Calculated properties

Compound  Symmetry  observed  Functional  Result
defect chalcopyrite HgGa2S4  I-4  density 5 g/cm³ (defect chalcopyrite)  r²SCAN+rVV10  ρ_calc 4.96 g/cc; energy above the convex hull of competing phases -26 meV atom⁻¹; crystal binding energy relative to isolated atoms 3.41 eV atom⁻¹
PbLa2I2  R-3m  -  rev-vdW-DF2  volume per atom 40.1 A^3/atom